Calculated properties

| crystal | symmetry | system | theory | result |
|---|---|---|---|---|
| Bi2Sb4Se3Te6 | - | sheet, +1% biaxial strain in its plane | PBE | mean nearest-neighbour (NN) spacing 3.013 Å; height difference Δz between the highest and lowest atoms 7.163 Å; d_min(Se–first shell) 3.052 Å; maximum distance from Se to its first-shell neighbors 3.103 Å |
| MoW3S2Se6 | - | two-dimensional crystal, in-plane εxx = εyy = +1.5% | PBE | mean nearest-neighbour (NN) spacing 2.490 Å; height difference Δz between the highest and lowest atoms 3.375 Å; d_min(Se–first shell) 2.550 Å; maximum distance from Se to its first-shell neighbors 2.571 Å |
| WSeS | - | two-dimensional crystal, uniaxial strain of +2.25% parallel to the shortest primitive vector | PBE | mean nearest-neighbour (NN) spacing 2.461 Å; height difference Δz between the highest and lowest atoms 3.447 Å; d_min(W–first shell) 2.412 Å; maximum distance from W to its first-shell neighbors 2.576 Å; in-plane transverse strain -0.433 % |
| SnGeS2Se2 | Pm, no. 6 | uniaxially strained by +2.4% along [001], zero transverse strain | PBE+D3(BJ) | mean nearest-neighbour (NN) spacing 2.544 Å; d_min(Se–first shell) 2.570 Å; maximum distance from Se to its first-shell neighbors 2.707 Å |
| Ag2CoGeO4 | P-3m1, no. 164 | +2% (10-10) biaxial strain, out-of-plane dimension fixed | PBE+D3(BJ) | mean nearest-neighbour (NN) spacing 2.014 Å; d_min(Co–first shell) 1.903 Å; maximum distance from Co to its first-shell neighbors 1.917 Å |
| WMoSe2Te2 | P3m1, no. 156 | -1.5% (0001) biaxial strain, out-of-plane dimension fixed | PBE+D3(BJ) | mean nearest-neighbour (NN) spacing 2.587 Å; d_min(Mo–first shell) 2.524 Å; maximum distance from Mo to its first-shell neighbors 2.698 Å |
| SnAs2Se4 | - | sheet | rev-vdW-DF2 | mean nearest-neighbour (NN) spacing 2.707 Å; height difference Δz between the highest and lowest atoms 10.38 Å; a-axis length 3.880 Å; average As-site bond length (6 nearest neighbors) 2.747 Å |
| Zr2Ni8AgGa | R3m | -3% biaxial strain in the (0001) plane, other dimensions held | PBE | mean nearest-neighbour (NN) spacing 2.476 Å; d_min(Zr–first shell) 2.745 Å; maximum distance from Zr to its first-shell neighbors 2.925 Å |
| Ga3PAs2 | Cmc2_1, no. 36 | lattice parameters set to Al3PAs2 values | r2SCAN | mean nearest-neighbour (NN) spacing 2.399 Å; average Ga-site bond length (4 nearest neighbors) 2.430 Å |
| Mg10AlAs | Amm2, no. 38 | uniaxially strained by +2.4% along [010], zero transverse strain | PBEsol | mean nearest-neighbour (NN) spacing 3.016 Å; d_min(Mg–first shell) 2.904 Å; maximum distance from Mg to its first-shell neighbors 3.296 Å |
| ScCl3 | - | two-dimensional crystal, lattice parameters set to FeCl3 values | PBE | mean nearest-neighbour (NN) spacing 2.481 Å; height difference Δz between the highest and lowest atoms 2.908 Å; average Sc-site bond length (6 nearest neighbors) 2.481 Å |
| MoSSe | - | sheet | PBEsol | mean nearest-neighbour (NN) spacing 2.448 Å; height difference Δz between the highest and lowest atoms 3.340 Å; a-axis length 3.159 Å; average Mo-site bond length (6 nearest neighbors) 2.475 Å |